Calculated properties

Q: What does DD-PBE0 on HSE06 geometries give for Fe_Ga-Li_Ga in beta-gallia (C2/m, No. 12) (charge -2, spin 5/2, on the Ga site with 6 O at a mean 2.00 Å and the Ga site with 6 O at a mean 2.00 Å, about C1 symmetry, nucleus: O with 2 Ga at 1.82 to 1.84 Å and 1 Fe at 1.99 Å, 1.99 Å from the atom with the most spin)?
A: The isotropic ¹⁷O HFCC is -15.5 MHz, the ¹⁷O dipolar hyperfine coupling T (A∥ = a_iso + 2T) is -1.95 MHz, the ¹⁷O nuclear quadrupole coupling e²Qq/h is 5.93 MHz and the N↑ − N↓ in the atom's Voronoi cell is 0.091 electrons.

Task: estimate the DD-PBE0 on HSE06 geometries result for Rh on Ga's site in InGaZnO4 (P2/m) (Ga and Zn ordered in rows, charge -1, spin 1/2, about Cs symmetry, nucleus: O with 1 Ga at 1.81 Å, 2 Zn at 1.95 to 2.19 Å and 1 Rh at 2.09 Å, 2.09 Å from the atom with the most spin, mean of 2 alike).
Answer: isotropic ¹⁷O HFCC -1.43 MHz, ¹⁷O dipolar hyperfine coupling T (A∥ = a_iso + 2T) -5.16 MHz, ¹⁷O nuclear quadrupole coupling e²Qq/h 4.11 MHz and N↑ − N↓ in the atom's Voronoi cell 0.028 electrons

Task: estimate the DD-PBE0 on HSE06 geometries result for Al_Hf-H_i in hafnium dioxide (Pca2_1, No. 29) (charge +1, spin 1/2, about C1 symmetry, nucleus: O with 3 Hf at 2.08 to 2.20 Å and 1 O at 2.29 Å, 2.29 Å from the atom with the most spin) (remark: a lower, rearranged state exists; the electron may be partly the host's own).
Answer: isotropic ¹⁷O HFCC -48.8 MHz, ¹⁷O dipolar hyperfine coupling T (A∥ = a_iso + 2T) -53.8 MHz, ¹⁷O nuclear quadrupole coupling e²Qq/h -4.29 MHz and N↑ − N↓ in the atom's Voronoi cell 0.327 electrons

Q: What does r²SCAN on HSE06 geometries give for Al_Hf-Ta_Hf in HZO (Pc, No. 7) (polar orthorhombic phase, Hf and Zr in alternate (001) planes, charge -1, spin 1/2, about C1 symmetry, nucleus: O with 1 Al at 2.05 Å, 2 Zr at 2.15 to 2.31 Å and 1 Ta at 2.26 Å, 2.26 Å from the atom with the most spin) (remark: in a test radical the isotropic part was over 25% off the all-electron value)?
A: The isotropic ¹⁷O HFCC is -4.01 MHz and the ¹⁷O dipolar hyperfine coupling T (A∥ = a_iso + 2T) is -3.95 MHz.

Task: estimate the DD-PBE0 on HSE06 geometries result for W on Ti's site in tetragonal SrTiO3 (I4/mcm) (charge +1, spin 1/2, about C1 symmetry, nucleus: O with 1 W at 1.94 Å, 1 Ti at 2.01 Å and 2 Sr at 2.72 to 2.74 Å, 1.94 Å from the atom with the most spin) (remark: some of the distortion may be the host's own).
Answer: isotropic ¹⁷O HFCC 2.56 MHz, ¹⁷O dipolar hyperfine coupling T (A∥ = a_iso + 2T) -2.93 MHz, ¹⁷O nuclear quadrupole coupling e²Qq/h -1.38 MHz and N↑ − N↓ in the atom's Voronoi cell 0.029 electrons

Task: estimate the DD-PBE0 on HSE06 geometries result for Ga on Al's site next to N on O's site in θ-Al2O3 (C2/m) (charge 0, spin 1/2, on the Al site with 4 O at a mean 1.77 Å and the O site with 3 Al at a mean 1.79 Å, about C1 symmetry, nucleus: O with 3 Al at 1.76 to 1.89 Å, 2.6 Å from the atom with the most spin).
Answer: isotropic ¹⁷O HFCC -23.1 MHz, ¹⁷O dipolar hyperfine coupling T (A∥ = a_iso + 2T) -9.04 MHz, ¹⁷O nuclear quadrupole coupling e²Qq/h 3.20 MHz and N↑ − N↓ in the atom's Voronoi cell 0.051 electrons

Task: estimate the DFT-HSE06 result for Zn_Zr in m-zirconium oxide (charge -1, spin 1/2, about C1 symmetry, nucleus: O with 3 Zr at 2.07 to 2.18 Å, 2.39 Å from the atom with the most spin) (remark: this charge is never the stable one).
Answer: isotropic ¹⁷O HFCC -31.2 MHz, ¹⁷O dipolar hyperfine coupling T (A∥ = a_iso + 2T) -27.4 MHz, ¹⁷O nuclear quadrupole coupling e²Qq/h -2.17 MHz, electric field gradient asymmetry parameter 0.46, N↑ − N↓ in the atom's Voronoi cell 0.163 electrons and net s-electron spin within the atom's projector augmented-wave sphere 0.005 electrons

Q: What does PBEsol on HSE06 geometries give for Ag_Zn-Si_Zn in wurtzite zinc(II) oxide (charge +2, spin 1/2, about C1 symmetry, nucleus: O with 3 Zn at 1.95 to 1.98 Å and 1 Ag at 2.06 Å, 2.06 Å from the atom with the most spin)?
A: The isotropic ¹⁷O HFCC is -9.89 MHz, the ¹⁷O dipolar hyperfine coupling T (A∥ = a_iso + 2T) is -21.0 MHz, the ¹⁷O nuclear quadrupole coupling e²Qq/h is -1.91 MHz and the N↑ − N↓ in the atom's Voronoi cell is 0.131 electrons.

Q: What does DD-PBE0 on HSE06 geometries give for Ru_Ge in rutile germanium oxide (P4_2/mnm, No. 136) (charge +1, spin 3/2, about D2h symmetry, nucleus: O with 3 Ge at 1.88 to 1.91 Å, 3.45 Å from the atom with the most spin, mean of 4 alike)?
A: The isotropic ¹⁷O HFCC is -2.49 MHz, the ¹⁷O dipolar hyperfine coupling T (A∥ = a_iso + 2T) is -0.62 MHz, the ¹⁷O nuclear quadrupole coupling e²Qq/h is 8.15 MHz and the N↑ − N↓ in the atom's Voronoi cell is 0.012 electrons.

Task: estimate the PBEsol on HSE06 geometries result for Al_Si-Sn_Si in alpha-quartz silicon dioxide (P3_221, No. 154) (charge 0, spin 1/2, about C1 symmetry, nucleus: O with 1 Si at 1.59 Å and 1 Al at 1.69 Å, 2.67 Å from the atom with the most spin) (remark: HSE06, which gave the structure, may spread the hole too far).
Answer: isotropic ¹⁷O HFCC -2.08 MHz, ¹⁷O dipolar hyperfine coupling T (A∥ = a_iso + 2T) -14.5 MHz, ¹⁷O nuclear quadrupole coupling e²Qq/h -2.99 MHz and N↑ − N↓ in the atom's Voronoi cell 0.093 electrons

Task: estimate the DFT-HSE06 result for Sc on Hf's site in HfSiO4 (I41/amd) (charge 0, spin 1/2, about C1 symmetry, nucleus: O with 1 Si at 1.59 Å, 1 Hf at 2.16 Å and 1 Sc at 2.31 Å, 2.52 Å from the atom with the most spin) (remark: a lower, rearranged state exists).
Answer: isotropic ¹⁷O HFCC -6.20 MHz, ¹⁷O dipolar hyperfine coupling T (A∥ = a_iso + 2T) -10.5 MHz, ¹⁷O nuclear quadrupole coupling e²Qq/h 3.44 MHz, electric field gradient asymmetry parameter 0.87, N↑ − N↓ in the atom's Voronoi cell 0.059 electrons and net s-electron spin within the atom's projector augmented-wave sphere 0.001 electrons

Q: What does DFT-HSE06 give for Mn_La in hexagonal lanthanum(III) oxide (charge 0, spin 2, about C1 symmetry, nucleus: O with 1 Mn at 1.93 Å and 4 La at 2.72 to 2.89 Å, 1.93 Å from the atom with the most spin)?
A: The isotropic ¹⁷O HFCC is -0.83 MHz, the ¹⁷O dipolar hyperfine coupling T (A∥ = a_iso + 2T) is 3.13 MHz, the ¹⁷O nuclear quadrupole coupling e²Qq/h is -3.45 MHz, the electric field gradient asymmetry parameter is 0.44 and the N↑ − N↓ in the atom's Voronoi cell is 0.022 electrons.

Q: What does DFT-HSE06 give for B_Mg-Ga_Mg in B1 magnesia (charge +1, spin 1/2, about Cs symmetry, nucleus: O with 1 B at 1.53 Å and 5 Mg at 2.09 to 2.39 Å, 1.53 Å from the atom with the most spin) (remark: this charge is never the stable one)?
A: The isotropic ¹⁷O HFCC is -64.3 MHz, the ¹⁷O dipolar hyperfine coupling T (A∥ = a_iso + 2T) is -6.14 MHz, the ¹⁷O nuclear quadrupole coupling e²Qq/h is -4.29 MHz, the electric field gradient asymmetry parameter is 0.07, the N↑ − N↓ in the atom's Voronoi cell is 0.044 electrons and the net s-electron spin within the atom's projector augmented-wave sphere is 0.007 electrons.

Q: What does r²SCAN on HSE06 geometries give for Cu_Y in cubic yttrium(III) oxide (Ia-3, No. 206) (charge +2, spin 1, on the Y site with 6 O at a mean 2.28 Å, about C1 symmetry, nucleus: O with 1 Cu at 1.89 Å and 3 Y at 2.35 to 2.77 Å, 3.0 Å from the atom with the most spin) (remark: a lower, rearranged state exists; in a test radical the isotropic part was over 25% off the all-electron value)?
A: The isotropic ¹⁷O HFCC is -3.99 MHz and the ¹⁷O dipolar hyperfine coupling T (A∥ = a_iso + 2T) is -4.92 MHz.